Calculated properties

Calculations on the elementary step Al(CH3)* → Al* + CH3* on the (0001) surface of ruthenium with harmonic transition-state theory on optB88-vdW//rev-vdW-DF2 (remark: the same calculation in rev-vdW-DF2 missed its lab check on barriers) yield a log10(kf/s⁻¹) at 200 °C of 2.7, a log10(kf/s⁻¹) at 300 °C of 4.2, a log10(kf/s⁻¹) at 400 °C of 5.3 and a log₁₀(k_−1/s⁻¹), reverse step, per site with θ = 1 for each reacting adsorbate, T = 300 °C of 8.2.
Calculations on the reaction MoO2Cl2* + Al* → MoO2Cl* + AlCl* on Mo(111) with harmonic transition-state theory on RPBE//rev-vdW-DF2 yield a log₁₀(k1/s⁻¹), forward step, per site with θ = 1 for each adsorbed reactant, T = 200 °C of 7.6, a log₁₀(k1/s⁻¹), forward step, per site with θ = 1 for each adsorbed reactant, T = 300 °C of 8.5, a log₁₀(k1/s⁻¹), forward step, per site with θ = 1 for each adsorbed reactant, T = 400 °C of 9.1 and a log₁₀(k_−1/s⁻¹), reverse step, per site with θ = 1 for each reacting adsorbate, T = 300 °C of 3.7.